* Rh2AlGa (R-3m), 2 + 2 superlattice: PBEsol ΔE<sub>f</sub> -0.90 eV/atom
* BaEuZn4Si3Ge (Amm2), 1 + 1 superlattice: PBEsol calculated density 6.192 g/cm^3, mean nearest-neighbour distance 2.626 angstrom, a 6.133 angstrom, lattice parameter b 6.126 angstrom, c lattice constant 10.10 angstrom, mean separation ⟨d⟩ between europium and its 16 closest neighbors 3.300 angstrom
* ordered Zr<sub>2</sub>Te<sub>0.25</sub>Se<sub>0.5</sub>S<sub>0.25</sub> (#8), (1+1) SL: r²SCAN cell volume per atom 22.2 Å³/atom
* KAu2As (I-42d): PET-OMat-S (machine-learned potential) ΔE<sub>f</sub> -0.33 eV/atom
* ordered Pd<sub>2</sub>Ge<sub>0.5</sub>Si<sub>0.5</sub> (#123): r²SCAN calculated density 9.148 g/cm^3, mean nearest-neighbour distance 2.473 angstrom, a 3.973 angstrom, c lattice constant 6.055 angstrom, mean separation ⟨d⟩ between palladium and its 9 closest neighbors 2.682 angstrom
* NiPtCo (#187): PBEsol+SOC net magnetic moment μ 0.97 μB per atom
* InZr<sub>2</sub>Mg (#123): HSE06 ΔE<sub>f</sub> -0.22 eV/atom
* KHSO<sub>3</sub> (#2): PBEsol (remark: doubtful) hole effective mass (harmonic mean over directions) 4.440 m_e
* Ag<sub>2</sub>KFrTe<sub>2</sub> (#164): HSE06 hole effective mass (harmonic mean over directions) 0.213 m_e
* ordered TaMo<sub>1.5</sub>W<sub>1.5</sub> (#47), (1+1) SL: r²SCAN mean separation ⟨d⟩ between tungsten and its 8 closest neighbors 2.762 angstrom
* Ir<sub>10</sub>TiTa (#47), (1+1) SL: r²SCAN cell volume per atom 14.6 Å³/atom
* Al<sub>3</sub>PtCu (#10), (1+1) SL: MACE-MPA-0 (machine-learned potential) arithmetic mean of the Voigt and Reuss shear moduli 66.06 GPa, Hill Young's modulus E<sub>H</sub> 171.1 GPa, ν (Hill average) 0.295, longitudinal sound velocity v<sub>l</sub> (polycrystalline) 5.585 km/s, polycrystalline transverse sound velocity 3.012 km/s, Debye temperature from elastic wave velocities 401.6 K
* LiEuTeH (#129): PBEsol net magnetic moment μ 1.75 μB per atom
* CsCN (#160): HSE06+BSE binding energy of the lowest Q = 0 exciton 2.550 eV, optical gap (lowest bright exciton) 4.616 eV, strong-absorption edge at α = 10 × 10⁴ cm⁻¹ 4.522 eV, reflectivity at 589 nm 6.948 %, n at 589 nm 1.716
* AgPdRhZr (#47): r²SCAN cell volume per atom 16.3 Å³/atom
* HgSnSe<sub>2</sub>, two-dimensional structure, bilayer, 0° twist, Se atop Sn: EV93 (remark: doubtful) valence band maximum below the vacuum level 3.66 eV